First-principles data

formula & symmetry & method & result \\
\hline
Sr3SbBO3 & No. 194 & r²SCAN & distance to the next valence band 0.00 eV \\
CuPd2PtO6 & Cmmm & r2SCAN+U & absorption of a small sphere in water (400 to 700 nm) 13 μm²/μm³; absorption of a small sphere in water (700 to 1350 nm) 4.8 μm²/μm³ \\
Ba3PbUS6 & R-3c & r2SCAN+rVV10 & mean Bader basin volume (Ba) 27.2 Å³; mean Bader basin volume (Pb) 27.0 Å³; mean Bader basin volume (U) 18.8 Å³; mean Bader basin volume (S) 31.6 Å³ \\
NiPdSb & No. 129 & r²SCAN & permittivity at 633 nm (ε1) -5.8; permittivity at 633 nm (ε2) 11 \\
Ba3FeUS6 & R-3c & r2SCAN+rVV10 & distance to the next valence band of its spin 0.00 eV \\
Sr2SiS4 & No. 40 & r2SCAN with spin–orbit coupling & valence spin splitting 0.00 meV; conduction spin splitting 0.00 meV \\
NaGa2UI8 & No. 10 & r2SCAN+U & mean Bader charge (Na) 0.87 e; mean Bader charge (Ga) 0.69 e; mean Bader charge (U) 1.98 e; mean Bader charge (I) -0.53 e \\
Ag3MnBr6Cl2 & No. 12 & HSE & computed least direct gap 0.48 eV \\
EuMgSi2O6 & C2/c & r²SCAN & net magnetic moment 0.70 μB/atom \\
CsMn2SnCl8 & P-3 & HSE & computed least direct gap 2.09 eV; computed band gap with spin-orbit coupling 0.93 eV \\
GeSi & C2/m & r²SCAN & mean Bader charge (Ge) -0.27 e; mean Bader charge (Si) 0.27 e \\
Sc2CoNiGa10 & No. 123 & r²SCAN & reflectance (450 nm) 61 %; reflectance (550 nm) 56 %; reflectance (633 nm) 57 %; reflectance (650 nm) 57 % \\
Ca2MnAlO5 & No. 46 & r2SCAN+U & mean Bader basin volume (Ca) 11.6 Å³; mean Bader basin volume (Mn) 7.6 Å³; mean Bader basin volume (Al) 3.6 Å³; mean Bader basin volume (O) 14.6 Å³ \\
Nb4CoAs & No. 124 & r²SCAN & unscreened plasma energy of free electrons 1.99 eV; least unscreened plasma energy over polarisations 1.90 eV; lowest plasmon 19.67 eV; sunlight absorbed by an opaque piece 40 %; daylight through a 10 nm film 14 %; width of hyperbolic range 0.00 eV \\
C12H8Ag2FeN8 & No. 15 & r2SCAN+rVV10 & mean Bader charge (Ag) 0.53 e; mean Bader charge (Fe) 1.40 e; mean Bader charge (C) 0.63 e; mean Bader charge (N) -1.37 e; mean Bader charge (H) 0.12 e \\
Sc4NIBr4 & No. 12 & r2SCAN+rVV10 & electrons per atom (filled shells, Br 4p) 5.3; band centre from the Fermi level (filled shells, Br 4p) -5.65 eV \\
C12H10N2O4S & No. 2 & r2SCAN+rVV10 & distance to the next valence band 0.40 eV \\
Zr8NbBi2 & No. 12 & r²SCAN & states at the Fermi level per eV per atom of its element (Zr 4d) 0.87; states at the Fermi level per eV per atom of its element (Nb 4d) 0.70; states at the Fermi level per eV per atom of its element (Bi 6s) 0.029; states at the Fermi level per eV per atom of its element (Bi 6p) 0.18 \\
Y9Mg3C2 & P-3m1 & r²SCAN & mean Bader charge (Y) 1.16 e; mean Bader charge (Mg) -1.57 e; mean Bader charge (C) -2.52 e \\
PrRh2B2C & No. 139 & r²SCAN & bulk modulus 204 GPa \\
GdSb3O9 & No. 11 & r2SCAN shifted to the HSE06 gap & refractive index at 589 nm (at 20° from c) 1.99; refractive index at 589 nm (along b) 2.01; refractive index at 589 nm (at 23° from a) 2.04 \\
Ba2AuO2Br & No. 166 & r2SCAN+rVV10 & nearest neighbours (Au–O) 2.00 Å; nearest neighbours (Ba–O) 2.56 Å; nearest neighbours (Ba–Br) 3.43 Å \\
Ba2ErSbO6 & No. 225 & r²SCAN & formation energy -2.98 eV/atom \\
Ti4Ir7Sn6 & No. 229 & r²SCAN & field gradient Vzz (Ti) 9.83 ×10²¹ V/m²; field gradient's asymmetry (Ti) 0.00; quadrupole coupling size (Ti) 58.7 MHz; highest NQR line (Ti) 12.6 MHz; field gradient Vzz (Sn) -2.60 ×10²¹ V/m²; field gradient's asymmetry (Sn) 0.31 \\